DFT results

We ran HSEsol on MgZn5O6 (space group P-3m1) and found that its cell volume per atom is 9.5 Å³ per atom.

We ran r2SCAN+D4 on BaBi2O4 (space group R-3m) and found that its cell volume per atom is 20.4 Å³ per atom.

When Sr2RuAgN (space group P4/mmm) is calculated with r2SCAN+SOC, the cell volume per atom is 22.3 Å³ per atom.

When Lu3SeS2 (space group P-3m1) is calculated with r2SCAN+SOC, the cell volume per atom is 20.1 Å³ per atom.

We ran AM05 on LiCa2AgCl6 (space group R3) and found that its cell volume per atom is 24.4 Å³ per atom.

When Mo4W5 (space group P-3m1) is calculated with CHGNet 0.3.0 (machine-learned potential), the cell volume per atom is 16.1 Å³ per atom.

We ran SevenNet-l3i5 (machine-learned potential) on Fe4Ga3Ge (space group P4/mmm) and found that its cell volume per atom is 12.2 Å³ per atom.

We ran mBEEF on ordered In0.25Ga0.75Sb (space group I-42m) and found that its cell volume per atom is 30.4 Å³ per atom.

We ran LDA on Rb4HClBr2 (space group P2/m) and found that its cell volume per atom is 32.7 Å³ per atom.

When Ti2PtNiAl2 (space group P-6m2) is calculated with EAM (force field), the cell volume per atom is 15.8 Å³ per atom.

When Nb8Ni3Ru (space group C2/m) is calculated with N12, the cell volume per atom is 15.5 Å³ per atom.

When LaPtCu4 (space group P-6m2) is calculated with PET-OMAD-S (machine-learned potential), the cell volume per atom is 15.9 Å³ per atom.

We ran GGA-PBEsol on Cd4SnS5 (space group I4/mmm) and found that its cell volume per atom is 20.4 Å³ per atom.

When La3YO6 (space group Cm) is calculated with HSE06, the cell volume per atom is 15.6 Å³ per atom.

We ran GGA-PBEsol on InAlO3 (space group R3m) (-1.2% biaxial strain in the (11-20) plane) and found that its cell volume per atom is 10.8 Å³ per atom.

We ran PET-MAD-S 1.6 (machine-learned potential) on RbK2LaCl6 (space group R3) and found that its cell volume per atom is 36.1 Å³ per atom.